ZrTi3Te8 (space group #166), freestanding sheet, 3-layer slab
functional: LDA
remark: doubtful
density of states within about 0.2 eV of the Fermi level: 0.396 states/eV per atom

K2Ag2TiSe4 (space group #21), neutral antisite Ti on the Ag sublattice (site 2 of 2), supercell of 36 atoms
functional: LDA
net spin moment of the cell: 1 μB
largest spin moment on one atom: 0.458 μB